DFT results

* GaAl3N4 (space group P3m1), at 5 GPa: r²SCAN (remark: without LO-TO splitting) highest phonon wavenumber at q = 0 (without LO–TO splitting) 855 cm⁻¹
* Al2AsPSe6Te2 (space group P1): PET-OMat-S (machine-learned potential) (remark: without LO-TO splitting) highest phonon wavenumber at q = 0 (without LO–TO splitting) 395 cm⁻¹
* ScGaN2 (space group P2/m), +2.4% biaxial strain in the (100) plane: r²SCAN (remark: without LO-TO splitting) highest phonon wavenumber at q = 0 (without LO–TO splitting) 704 cm⁻¹
* Zr2InN (space group R-3m): r²SCAN (remark: without LO-TO splitting) highest phonon wavenumber at q = 0 (without LO–TO splitting) 507 cm⁻¹